First-principles data

PtIn6Ge2O9 in Fm-3m, Ge vacancy / r2SCAN with HSE06 band edges (remark: further charges may be stable) / transition level above valence band (+2/0) 0.27 eV / transition level below conduction band (+2/0) 2.27 eV / transition level above valence band (0/-3) 0.36 eV / transition level below conduction band (0/-3) 2.19 eV / transition level above valence band (-3/-4) 1.03 eV / transition level below conduction band (-3/-4) 1.52 eV
Ga2AlVO6 (110) in C2/c, No. 15, terminated by O over V / r2SCAN+U / surface energy 1.3 J/m²
Ag2CuAsS4 (101) in I-4, No. 82, terminated by half a layer of Ag over S, from the bulk band edges / HSE06 / ionization potential 5.7 eV
Cs2(UO2)2(SO4)3 (001) in P-421m, No. 113, terminated by half a layer of Cs over Cs / r²SCAN / outer atoms move out from slab middle (Cs) -0.53 Å
α-aluminum oxide, La–Ti complex (La_Al–Ti_Al) / HSE06 (remark: shallow levels aren't counted) / highest stable charge 3 e / lowest stable charge -2 e
fischesserite Ag3AuSe2, Cd-for-Ag substitution (Cd_Ag), Δμ at the growth limit of lowest defect ΔHf / r2SCAN with HSE06 band edges / formation energy with Fermi level at valence band top (charge +1) 0.09 eV / formation energy with Fermi level at valence band top (charge 0) 0.97 eV
α-quartz germania in P3121, No. 152, Hf–Y complex (Hf_Ge–Y_Ge) / HSE06 (remark: the host may rearrange around Hf_Ge–Y_Ge(+1); a lower state of Hf_Ge–Y_Ge(+1) may be missing) / net spin moment (charge +1) 2 μB
rhodium vanadate (RhVO4) in Cmcm, No. 63, (112) facet, terminated by half a layer of O over half a layer of O and O, from the bulk band edges / r²SCAN / electron affinity 6.2 eV